Within DD-PBE0 on HSE06 geometries, the zirconium–lanthanum complex (Zr_Al–La_Al) in alpha-Al₂O₃ (charge +2, spin 1/2, about C1 symmetry, nucleus: Al with 6 O at 1.77 to 2.24 Å, 2.24 Å from the atom with the most spin) (remark: the isotropic part lacks core polarization) is found to have an isotropic component of the aluminum-27 hyperfine interaction of -22.2 MHz and a ²⁷Al dipolar hyperfine coupling b (A∥ = a_iso + 2b) of 0.38 MHz.

Within PBEsol on HSE06 geometries, manganese replacing aluminum (Mn_Al) in AlN (charge +1, spin 3/2, about Cs symmetry, nucleus: Al with 4 N at 1.87 to 1.94 Å, 3.11 Å from the atom with the most spin, mean of 2 alike) (remark: the isotropic part lacks core polarization) is found to have an isotropic component of the aluminum-27 hyperfine interaction of 7.03 MHz and a ²⁷Al dipolar hyperfine coupling b (A∥ = a_iso + 2b) of 1.01 MHz.